Compound	Space group	Functional	Result
Mg3Al2P4	C2/c	PET-OMat-S (machine-learned potential)	shear modulus (Hill average) 25.95 GPa; Young's modulus (Hill average) 66.28 GPa; Poisson's ratio (Hill average) 0.277; longitudinal speed of sound in a polycrystal 6.075 km/s; transverse speed of sound in a polycrystal 3.374 km/s; elastic Debye temperature 410.2 K
Pb2Ge4SeTe5	C2/m, No. 12	DFT-PBEsol	density 7.188 g/cm³; mean distance to the nearest neighbour 2.929 Å; lattice constant a 14.09 Å; lattice constant b 4.240 Å; lattice constant c 12.09 Å; β of the conventional cell 114.6 °